Simulation summary

Calculations on Mg3ZnF8 [Immm] with PBEsol yield an energy of mixing from ZnF2 and MgF2 in the P42/mnm structure of 1.333 meV/atom.